Crystal	Space group	Case	Theory	Remark	Result
AlInV4C2	P-6m2, No. 187	pressurized to 3 GPa	SOGGA	-	volume 12 Å³ per atom
InAgMgTe3	Cm, No. 8	-	TASK	doubtful	hole mass (harmonic mean over directions) 0.655 m_e
ordered Cd0.25Hg0.75S	R3m, No. 160	-	PBEsol+D3(BJ)	-	calculated band gap 0.0 eV
Sn2Si5C4Ge3	R3m, No. 160	pressurized to 1 GPa	r²SCAN+rVV10	-	lattice constant a 3.185 Å; lattice constant c 77.63 Å; density 4.702 g/cm³; mean distance to the nearest neighbour 2.094 Å; shortest distance from Si to its first shell of neighbours 1.796 Å; longest distance from Si to its first shell of neighbours 2.478 Å